First-principles data

## the gas-phase dissociative electron attachment e⁻ + AlEt → Al + C2H5⁻
ωB97M-V//ωB97X-D3(BJ) results
remark: not checked against measurements
thermochemical reaction threshold ΔE(0 K): 3.06 eV

## diamond cubic Si (Fd-3m), Sb on Si's site next to a vacancy of Si, charge 0, spin 1/2, about Cs symmetry, nucleus: Si with 4 Si at 2.34 to 2.38 Å, 5.92 Å from the atom with the most spin, mean of 2 alike
HSE results
remark: the ground state is unsure
net unpaired spin inside the atomic Voronoi polyhedron: 0.018 electrons
net s-electron spin within the atom's projector augmented-wave sphere: 0.002 electrons
N$_p$↑ − N$_p$↓ in the atom's PAW sphere: 0.008 electrons

## amorphous 3:1:2 indium-gallium-zinc oxide, Zn atom (bonded to 4 O; 3.33 Å from the defect) at an O vacancy (charge +2; the missing O was bonded to 2 In and 1 Zn; nearest metals Zn at 2.0 Å, In at 2.3 Å, In at 2.6 Å, Ga at 3.2 Å and Zn at 3.3 Å)
HSE06 on r2SCAN geometries results
remark: such values missed their lab check; a learned potential made the glass
QCC C_Q for Zn-67: 25.3 MHz

## gas-phase reaction Hf(CH3O)(MeCp)2(CH3) + cyclo[NHSiH2NHSiH2] → Hf(cyclo[NSiH2NHSiH2])(MeCp)2(CH3) + CH3OH, second reactant: a molecular model of a silazane ring of two Si; surface modeled: silicon nitride
ωB97X-D3(BJ) results
Hf-N distance (new bond, first product): 2.07 Å
MBO(Hf–N) for the new bond in the first product: 0.97
Hirshfeld atomic charge of hafnium in product 1: 0.56 e
H-O bond length in the second product (bond formed by the reaction): 0.96 Å
Mayer bond index for the H-O bond formed in the second product: 0.98